Crystal  Symmetry  Case  Functional  Remark  Substitution energy E_sub [eV]
B20 PtAl  P2_13  Ga_Pt center, 1-in-16 replacement  PBEsol  -  2.33
Sr2RhGa  R3m  Li substituting for Ga, 1 in 7  r2SCAN  -  1.30
MgMn5O8  I-4m2  Fe substituting for Mn (site 1 of 2), 1 in 10  PBEsol  not the ground state  1.06
ordered Ga0.6Al0.4P0.6Sb0.4  Cm  S_P center (site 2 of 2), 1-in-9 replacement  r2SCAN  -  0.43
chalcopyrite ZnGeAs2  I-42d  B substituting for Ge, 1 in 8  PET-OMat-S (machine-learned potential)  -  0.91
SrCaZnPAs  Cmc2_1  Cd_Zn center, 1-in-6 replacement  PBEsol  -  0.24
CaLaCuSe2Te  Cmcm  Pb substituting for Cu, 1 in 6  HSE06  doubtful: it includes the strain energy of another functional's geometry  2.88
germanium(IV) nitride  I4_1/amd  Nb_Ge center (4-fold site), 1-in-12 replacement  r2SCAN  -  -0.62
beryllium selenide  P-3m1  S_Se center, 1-in-18 replacement  LDA  doubtful: it includes the strain energy of another functional's geometry  -0.66
LiScC2O6  R-3  Ge substituting for C, 1 in 8  PBEsol  doubtful: two programs disagree under PBEsol  1.08
CsCl-type IrAl  -  Ge_Ir center, 1-in-16 replacement  r2SCAN+SOC  -  3.66
Sn5Ge7  P3  As_Ge center (next to 1 Ge and 3 Sn), 1-in-21 replacement  LDA  doubtful  0.08